Computed values

Ru adatom on pseudomorphic 2 ML Nb/W(110); r²SCAN+rVV10 (remark: the added element's arrangement is assumed); shortest distance to an Nb atom at the transition state of the lowest-barrier hop: 2.35 angstrom; h_TS of the easiest hop (zero at the clean surface's outermost atom): 1.77 angstrom; net Bader charge at the saddle point of the lowest-energy hopping path: -0.84 e; absolute value of the Hirshfeld-projected spin moment on the adatom, easiest-hop TS: 0.00 μ_B